compound & space group & functional & remark & result \\
\hline
Fe7 O12 Si2 & C2/c & r2SCAN & - & softest optical mode frequency at q = 0 (negative if unstable) -53.08 1/cm \\
MnPt4CoNi3 & Imm2 & r2SCAN & - & electronic density of states near the Fermi level (within about 0.2 eV) 0.794 states/eV per atom; electron spin polarization in an energy window around EF -39.53 %; largest on-site spin moment 3.811 Bohr magnetons \\
SrSb4O6Br2 & I4/mmm & HSE06+D3 & - & calculated band gap Eg 1.11 eV \\
Pt1 S6 Ti1 V1 & Cm & HSE06+D3(BJ) & - & magnetic moment per atom 0.11 Bohr magnetons per atom \\
Nb4Mo3Co2 & P-3m1 & PBEsol & - & volume per atom 15.2 Å³/atom \\
P1 Pb1 & P-3m1 & rev-vdW-DF2 & - & electronic density of states near the Fermi level (within about 0.2 eV) 0.603 states/eV per atom; average vF 7.275 10⁵ m/s \\
C4 Ca1 Co4 Sr1 & I422 & r²SCAN-L & doubtful: it includes the strain energy of another functional's geometry & formation enthalpy 0.11 eV atom⁻¹ \\
Fe4Cd3Ge & P4/mmm & r2SCAN & doubtful: it relaxed to a cell whose proportions differ from the given one's by over 8% & volume per atom 15.5 Å³/atom \\